{"compound": "HgMgK2F6", "space_group": "Fm-3m, #225", "method": "HSE", "theoretical VBM–CBM gap [eV]": 5.15}